DFT results

Crystal & Space group & Case & Functional & Remark & Result \\
\hline
Au$_{2}$PtSc$_{4}$Zn & #166 & - & PBEsol & - & average DOS within approximately ±0.2 eV of the Fermi level 0.689 states/eV per atom; Voigt–Reuss–Hill shear modulus 41.26 GPa; isotropic Young's modulus in the Voigt–Reuss–Hill (VRH) scheme 110.4 GPa; elastic tensor component C$_{11}$ 180.0 GPa; elastic tensor component C$_{12}$ 90.84 GPa; elastic tensor component C$_{13}$ 72.42 GPa \\
C$_{2}$Nb$_{4}$SSn & #187 & (11$\bar{2}$0) slab, 4.9 Å thin film & r2SCAN & - & average DOS within approximately ±0.2 eV of the Fermi level 0.524 states/eV per atom \\
AlSr & - & (11$\bar{2}$0) thin film, ~9 Å thick & LDA & - & average DOS within approximately ±0.2 eV of the Fermi level 1.094 states/eV per atom \\
RuSn$_{4}$ & #68 & (1 1 0) slab, 11.0 Å thin film & optB86b-vdW & - & average DOS within approximately ±0.2 eV of the Fermi level 0.569 states/eV per atom \\
MnPt$_{2}$Zn$_{8}$ & #71 & (0 0 1) slab, 10.5 Å thin film & r2SCAN+rVV10 & not the ground state & average DOS within approximately ±0.2 eV of the Fermi level 0.378 states/eV per atom; maximum atom-resolved spin moment 3.778 μ_B \\
HfSc$_{4}$Y & #38 & - & SCAN+rVV10 & - & average DOS within approximately ±0.2 eV of the Fermi level 1.519 states/eV per atom \\
Al$_{3}$Cu$_{2}$Ni & #123 & - & r2SCAN & - & average DOS within approximately ±0.2 eV of the Fermi level 0.207 states/eV per atom \\
Ir$_{3}$Mn & #221 & (1 1 1) slab, 8.7 Å thin film & BEEF-vdW & - & average DOS within approximately ±0.2 eV of the Fermi level 1.264 states/eV per atom; spin polarization ratio near the Fermi energy 18.29 %; maximum atom-resolved spin moment 3.504 μ_B \\
BaRhZn2 & R3m & (11-20) surface, 6.5 Å film & HSE06 & - & average DOS within approximately ±0.2 eV of the Fermi level 0.325 states/eV per atom \\
Hf$_{4}$RuZn$_{3}$ & #123 & (1 1 0) slab, 6.9 Å thin film & PBEsol & - & average DOS within approximately ±0.2 eV of the Fermi level 0.983 states/eV per atom \\
Pt$_{2}$Rh & - & (001) thin film, about 12 Å thick, with iridium in place of the outermost platinum & LDA & - & average DOS within approximately ±0.2 eV of the Fermi level 1.835 states/eV per atom \\
Rb2NaHgF6 & I4/m & (100) surface, 9.2 Å film & r2SCAN+SOC & - & average DOS within approximately ±0.2 eV of the Fermi level 0.868 states/eV per atom \\
CGeNbZr & #164 & (11$\bar{2}$0) slab, 6.5 Å thin film & r2SCAN & - & average DOS within approximately ±0.2 eV of the Fermi level 0.525 states/eV per atom \\
FMnRaSb & #129 & (1 0 0) slab, 9.0 Å thin film & HSE06 & not the ground state & average DOS within approximately ±0.2 eV of the Fermi level 0.242 states/eV per atom; spin polarization ratio near the Fermi energy 91.75 %; maximum atom-resolved spin moment 4.094 μ_B \\
CoMn$_{2}$Zn & #99 & - & HSE06 & - & average DOS within approximately ±0.2 eV of the Fermi level 0.556 states/eV per atom; spin polarization ratio near the Fermi energy -51.03 %; maximum atom-resolved spin moment 3.576 μ_B \\
Ge$_{2}$SiSn$_{2}$ & #12 & (0 1 0) slab, 3.8 Å thin film & r2SCAN+rVV10 & doubtful & average DOS within approximately ±0.2 eV of the Fermi level 0.507 states/eV per atom \\